Calculated properties

Calculations on Co₂AgSbTe₄ (I4̄2m) with SevenNet-l3i5 (machine-learned potential) yield an elastic stiffness coefficient c11 of 46.37 GPa, an elastic stiffness coefficient c12 of 37.94 GPa, an elastic stiffness coefficient c13 of 45.30 GPa, an elastic stiffness coefficient c33 of 63.04 GPa and an elastic stiffness coefficient c44 of -36.14 GPa.
With vdW-DF-cx, we obtain for CS2 (P42/mnm) an elastic stiffness coefficient c11 of 3.95 GPa, an elastic stiffness coefficient c12 of 3.69 GPa, an elastic stiffness coefficient c13 of 2.31 GPa, an elastic stiffness coefficient c33 of 5.27 GPa and an elastic stiffness coefficient c44 of 2.34 GPa.